compound  symmetry  functional  result
B4 Mn1 Nb1 Ta1  Imm2  r²SCAN  elastic constant C11 587 GPa; elastic constant C12 143 GPa; elastic constant C13 130 GPa; elastic constant C22 452 GPa; elastic constant C23 154 GPa; elastic constant C33 502 GPa
Ba1 Rb1 S4 V1  P2_1/m  r2SCAN+rVV10  elastic constant C46 -1.7 GPa
Ba2 O6 Pa1 Y1  C2/m  r²SCAN  elastic constant C44 46.1 GPa; elastic constant C55 63.2 GPa; elastic constant C66 44.1 GPa; elastic constant C15 -2.8 GPa; elastic constant C25 -9.9 GPa; elastic constant C35 -11.7 GPa
B1 Rh6 Sn4  P6_3/mmc  r²SCAN  elastic constant C11 287 GPa; elastic constant C12 117 GPa; elastic constant C13 95.0 GPa; elastic constant C33 279 GPa; elastic constant C44 61.5 GPa